Computed values

r2SCAN+rVV10 run on otherwise H-terminated Si(001)-(2×1), reaction Al(CH3)3(g) → Al(CH3)2* + CH3* (dissociative adsorption) at neighbouring atoms of two dimers in one row (bare Si and bare Si), lateral cell area of 2.36 nm² finished: zero-point correction to the reaction energy (from the separated reactants to the product) = 0.06 eV
r2SCAN+rVV10 run on pristine In0.5Ga0.5As(110) surface, etch step (*As)(*Cl)GaCl2 → the surface without it + GaCl3(g) (GaCl3 leaving; once the site has reacted with 3 Cl2), A = 1.46 nm² per surface cell (remark: the alloy is an ordered stand-in) finished: zero-point correction to the reaction energy (to the separated products) = -0.03 eV
r2SCAN+rVV10 run on Ge(111) whose top-layer Ge atoms each carry one Cl, etch step (*Ge)GeCl3 + *Ge-Cl → *Ge-*Ge + GeCl4(g), where the two that stay were already bonded before the step (GeCl4 leaving, with a neighbour's Cl; once the site has reacted with 2 HCl), A = 1.25 nm² per surface cell (remark: includes the strain of a crowded layer) finished: zero-point correction to the reaction energy (to the separated products) = -0.04 eV
r2SCAN+rVV10 run on Re(0001) with its terrace covered by 3.8 F per nm², etch step *ReF4 + *F → ReF5(g) (the Re is an adatom, and takes F from the terrace), A = 1.05 nm² per surface cell (remark: the open-shell product is less sure) finished: zero-point correction to the reaction energy (to the separated products) = -0.01 eV
r2SCAN+rVV10 run on stepped Si(001)-(2×1) (rebonded SB steps, otherwise clean), reaction Br* + H* → HBr(g) (recombinative desorption) at the two atoms of the upper terrace's last dimer (Ge-Br and Ge-H), lateral cell area of 4.73 nm² (remark: a structure isn't fully relaxed; the steps were kept buckled, though a level form with spins is lower in some methods) finished: zero-point correction to the reaction energy (to the separated products) = -0.07 eV
r2SCAN+rVV10 run on pristine InP(110) surface, etch step *PH2 + *PH → *P + PH3(g) (PH3 forming from PH2 and a neighbouring PH; once the site has reacted with 3 HBr), A = 1.47 nm² per surface cell (remark: other bonds change too; the initial surface may have a lower form; the reference surface relaxed to a lower form) finished: zero-point correction to the reaction energy (to the separated products) = -0.05 eV
r2SCAN+rVV10 run on clean (-111) facet of monoclinic HfO2, reaction Zr(NMe2)4 → Zr(NMe2)3* + NMe2* (dissociative adsorption), lateral cell area of 1.31 nm² (remark: other bonds change too) finished: zero-point correction to the reaction energy (from the separated reactants to the product) = -0.02 eV
r2SCAN+rVV10 run on bare bixbyite Y2O3(111), etch step PF3(g) → F (on 3 Y) + PF2 (on 1 O and 1 Y) (PF3 breaking its P-F bond), 1.94 nm² cell finished: zero-point correction to the reaction energy (from the separated reactants to the product) = 0.02 eV
r2SCAN+rVV10 run on β-Si3N4(0001) with a mixed termination of 6.0 NH2 nm⁻² and 6.0 NH nm⁻², etch step (*N)2(*NH)ZrF + HCl(g) → (*N)2ZrClF···*NH2 (HCl adding across the Zr-N back bond (to *NH); Zr in place of the reacting Si atom; the site also has a dative bond to *NH), 1.50 nm² slab model finished: zero-point correction to the reaction energy (from the separated reactants to the product) = 0.19 eV
r2SCAN+rVV10 run on Al3O3N in the amorphous state, reaction Al-O + HCl → Al-Cl + H-O of one molecule with one Al-O bond, one bond picked for low TS energy, r = 1.95 Å, attacked Al coordination: 4 O + 1 N, leaving O coordination: 3 Al (109°, 138° to the bond) (remark: a learned potential made the glass; other bonds change too; the molecule falls apart with no barrier) finished: zero-point correction to the reaction energy (from the free gas and the empty glass) = 0.17 eV
r2SCAN+rVV10 run on fluorinated α-Al2O3(0001), with 10.2 F per nm², ligand transfer F* + Al(CH3)3 → CH3* + AlF(CH3)2, which hands CH3 to a top Al atom (originally bonded to 2 O and 2 F; already with 2 CH3 in place of as many F), 1.37 nm² cell (remark: other bonds change too; the product has a lower form; the starting surface has a lower form) finished: zero-point correction to the reaction energy (from the separated reactants to the separated products) = 0.02 eV
r2SCAN+rVV10 run on W(110) with 0.9 I per nm² on its terrace, etch step *W + *I → WI(g) (the W is an adatom, and takes I from the terrace), 1.13 nm² cell (remark: the open-shell product is less sure) finished: zero-point correction to the reaction energy (to the separated products) = -0.04 eV
r2SCAN+rVV10 run on slab of GaN(10-10) with one NH2 adsorbed at each top-layer Ga site and one H at each top-layer N site, etch step *NH + HI(g) → I (held as an anion, near the surface but with no covalent bond to it) + *NH-H (HI splitting its H-I bond), 0.99 nm² slab model (remark: other bonds change too) finished: zero-point correction to the reaction energy (from the separated reactants to the product) = 0.18 eV
r2SCAN+rVV10 run on amorphous ZnSnO3, reaction Zn-O + H2 → Zn-H + H-O of one molecule with one Zn-O bond, at one 2.07 Å bond picked as typical, with the attacked Zn bonded to 4 O, and the leaving O to 3 Zn and 1 Sn at angles of 80°, 109° and 125° to the bond (remark: a learned potential made the glass; other bonds change too; reducing the cations instead may be far more favourable; the energy may include a settling of the glass) finished: zero-point correction to the reaction energy (from the free gas and the empty glass) = 0.21 eV
r2SCAN+rVV10 run on Hf2Si2O5N2 in the amorphous state, reaction Hf-O + H2 → Hf-H + H-O of one molecule with one Hf-O bond, at one representative 2.33 Å Hf–O bond, attacked Hf coordinated by 5 O and 2 N, leaving O by 1 Si and 2 Hf at 87° and 108° to that bond (remark: a learned potential made the glass; other bonds change too; the attacked bond doesn't fully break) finished: zero-point correction to the reaction energy (from the free gas and the empty glass) = 0.27 eV
r2SCAN+rVV10 run on clean rutile SnO2(110) surface, etch step *SnBr + HBr(g) → *SnBr-Br + H (on 1 O) (HBr splitting its H-Br bond; once the site has reacted with 1 HBr), 1.29 nm² slab model (remark: other bonds change too; sensitive to the slab's thickness; the product isn't quite the equation's) finished: zero-point correction to the reaction energy (from the separated reactants to the product) = 0.16 eV